1. monoclinic HfO₂, Cu_Hf, charge +1, spin 1, about C1 symmetry, nucleus: Hf with 7 O at 2.06 to 2.17 Å, 4.44 Å from the atom with the most spin: HSE06 (remark: hardly checked against measurements for such a metal; a lower, rearranged state exists; the ground state is unsure; the isotropic part lacks core polarization) ¹⁷⁷Hf principal hyperfine coupling constant (smallest in magnitude) -11.2 MHz, intermediate-magnitude principal value of the ¹⁷⁷Hf hyperfine tensor -12.2 MHz, largest-magnitude principal value of the ¹⁷⁷Hf hyperfine tensor -12.3 MHz